| compound | case | theory | remark | log10(reaction probability per collision from the gas) at 300 °C, site blocking by the layer ignored |
|---|---|---|---|---|
| (CH3)2NNH2* → CH3N(CH2)NH2* + H* on Ir(111) with 2.5 Me-amd per nm² | 1.61 nm² cell, Me-amd: N,N'-dimethylacetamidinate | harmonic transition-state theory on r²SCAN+rVV10//rev-vdW-DF2 | the same calculation in rev-vdW-DF2 missed its lab check on clean surfaces' barriers; any barrier to entering the layer is left out; may be too fast, as any rise to the separated fragments isn't counted | -0.4 |